Computed values

compound	system	method	Bader charge of the Ge atom (in the top atomic layer) [e]	Bader charge of the Ge atom (in the second atomic layer) [e]	Bader charge of the Ge atom (in the third atomic layer) [e]	Bader charge of the Ge atom (in the fourth atomic layer) [e]	Bader charge of the Ge atom (in the sixth atomic layer) [e]
clean InP(110)	neutral Ge atom on In's site, 1.47 nm² cell	r²SCAN+rVV10	0.54	0.74	0.73	0.66	0.66